With HSE06@PBE, we obtain for a (110)-oriented surface of orthorhombic ordered AlP0.5As0.5 in Pmn2_1 (10.2 Å thin film) a calculated minimum direct band gap of 2.572 eV.